Compound; Symmetry; Theory; Result
Mn2AuC; R-3m; r²SCAN; "color coordinate L* 77; colour parameter a* 4; b* value 6; C* 7"
Y8Zn2In; C2/m; r²SCAN; net magnetization 0.0 Bohr magnetons per atom
CuIn2AsS2; I-4m2; r²SCAN; "imaginary part of the interband dielectric function at 3 eV 4.4; imaginary part of the interband dielectric function at 5 eV 9.6"
Sc2IrGa; P4/mmm; r²SCAN; "first-neighbor distance r(Sc–Ga) 2.83 Å; first-neighbor distance r(Sc–Ir) 2.83 Å"
Tl2HgSnBr4; C2/m; r2SCAN+rVV10; "mean Tl Bader volume 29.1 Å³; mean Hg Bader volume 34.6 Å³; mean Sn Bader volume 23.3 Å³; mean Br Bader volume 35.3 Å³"
Ti4NbIr5; P4/mmm; r²SCAN; "mean Ti Bader volume 8.8 Å³; mean Nb Bader volume 13.4 Å³; mean Ir Bader volume 20.4 Å³"
Zr5AlPb3; P6_3/mcm; r²SCAN; "small-sphere absorption in water over the 400–700 nm range 13 μm²/μm³; small-sphere absorption in water over the 700–1350 nm range 5.0 μm²/μm³"
K5GaSn2; P21/m; r²SCAN; "occupation n_5s per Sn atom 1.6; centroid of the occupied Sn 5s PDOS (E_VBM = 0) -6.37 eV; occupation n_5p per Sn atom 3.6; centroid of the occupied Sn 5p PDOS (E_VBM = 0) -0.91 eV"